Calculated properties

Within r2SCAN with spin–orbit coupling, K3Mg(CO3)(PO4) (Pmmn) is found to have a spin-orbit-induced spin splitting in the valence band of 0.00 meV, a valence-band spin-splitting coefficient α of 0.00 eV Å, a spin-splitting energy ΔE (CB) of 0.00 meV and a k-linear conduction-band spin-splitting coefficient of 0.00 eV Å.

Cu3 Fr1 K2 P2 (R-3m, No. 166) was studied in r2SCAN with spin–orbit coupling, where its spin-orbit-induced spin splitting in the valence band equals 0.00 meV, its valence-band spin-splitting coefficient α equals 0.00 eV Å, its spin-splitting energy ΔE (CB) equals 0.00 meV and its k-linear conduction-band spin-splitting coefficient equals 0.00 eV Å.

Cr1 K3 Mn1 O8 (R3m, No. 160) was studied in r2SCAN with spin–orbit coupling, where its spin-orbit-induced spin splitting in the valence band equals 0.00 meV and its spin-splitting energy ΔE (CB) equals 2 meV.

Within r2SCAN with spin–orbit coupling, RbPa(PO4)2 (P-3) is found to have a spin-orbit-induced spin splitting in the valence band of 0.00 meV, a valence-band spin-splitting coefficient α of 0.00 eV Å, a spin-splitting energy ΔE (CB) of 0.00 meV and a k-linear conduction-band spin-splitting coefficient of 0.00 eV Å.

Within r2SCAN with spin–orbit coupling, Au2 Bi2 K3 Rb1 (Pm, No. 6) is found to have a spin-orbit-induced spin splitting in the valence band of 56 meV, a spin-splitting energy ΔE (CB) of 23 meV and a k-linear conduction-band spin-splitting coefficient of 0.59 eV Å.

Ba1 Cu2 Te2 (I4/mmm, No. 139) was studied in r2SCAN with spin–orbit coupling, where its spin-orbit-induced spin splitting in the valence band equals 0.00 meV, its valence-band spin-splitting coefficient α equals 0.00 eV Å, its spin-splitting energy ΔE (CB) equals 0.00 meV and its k-linear conduction-band spin-splitting coefficient equals 0.00 eV Å.

Within r2SCAN with spin–orbit coupling, F2 O3 Se1 Zn2 (Pnma, No. 62) is found to have a spin-orbit-induced spin splitting in the valence band of 0.00 meV, a valence-band spin-splitting coefficient α of 0.00 eV Å, a spin-splitting energy ΔE (CB) of 0.00 meV and a k-linear conduction-band spin-splitting coefficient of 0.00 eV Å.

Within r2SCAN with spin–orbit coupling, C1 Li1 Sc1 (F-43m, No. 216) is found to have a spin-orbit-induced spin splitting in the valence band of 0.00 meV and a spin-splitting energy ΔE (CB) of 0.00 meV.

Li6NBr2Cl (I4/m) was studied in r2SCAN with spin–orbit coupling, where its spin-orbit-induced spin splitting in the valence band equals 0.00 meV, its valence-band spin-splitting coefficient α equals 0.00 eV Å, its spin-splitting energy ΔE (CB) equals 0.00 meV and its k-linear conduction-band spin-splitting coefficient equals 0.00 eV Å.

B2 Ca1 O6 Zn2 (P-3, No. 147) was studied in r2SCAN with spin–orbit coupling, where its spin-orbit-induced spin splitting in the valence band equals 0.00 meV, its valence-band spin-splitting coefficient α equals 0.00 eV Å, its spin-splitting energy ΔE (CB) equals 0.00 meV and its k-linear conduction-band spin-splitting coefficient equals 0.00 eV Å.

La2MgZrO6 (P21/c) was studied in r2SCAN with spin–orbit coupling, where its spin-orbit-induced spin splitting in the valence band equals 0.00 meV, its valence-band spin-splitting coefficient α equals 0.00 eV Å, its spin-splitting energy ΔE (CB) equals 0.00 meV and its k-linear conduction-band spin-splitting coefficient equals 0.00 eV Å.

Rh1 S1 Sb1 (Pca2<sub>1</sub>, No. 29) was studied in r2SCAN with spin–orbit coupling, where its spin-orbit-induced spin splitting in the valence band equals 58 meV and its spin-splitting energy ΔE (CB) equals 26 meV.

C<sub>22</sub>H<sub>14</sub>Br<sub>2</sub>N<sub>2</sub> (Pnc2, No. 30) was studied in r2SCAN with spin–orbit coupling, where its spin-orbit-induced spin splitting in the valence band equals 0.00 meV and its spin-splitting energy ΔE (CB) equals 0.00 meV.

LaTaO4 (P21/c) was studied in r2SCAN with spin–orbit coupling, where its spin-orbit-induced spin splitting in the valence band equals 0.00 meV, its valence-band spin-splitting coefficient α equals 0.00 eV Å, its spin-splitting energy ΔE (CB) equals 0.00 meV and its k-linear conduction-band spin-splitting coefficient equals 0.00 eV Å.

Within r2SCAN with spin–orbit coupling, Mg1 Se2 (C2/m, No. 12) is found to have a spin-orbit-induced spin splitting in the valence band of 0.00 meV, a valence-band spin-splitting coefficient α of 0.00 eV Å, a spin-splitting energy ΔE (CB) of 0.00 meV and a k-linear conduction-band spin-splitting coefficient of 0.00 eV Å.

TlHg3As2Cl3 (Pbcm) was studied in r2SCAN with spin–orbit coupling, where its spin-orbit-induced spin splitting in the valence band equals 0.00 meV, its valence-band spin-splitting coefficient α equals 0.00 eV Å, its spin-splitting energy ΔE (CB) equals 0.00 meV and its k-linear conduction-band spin-splitting coefficient equals 0.00 eV Å.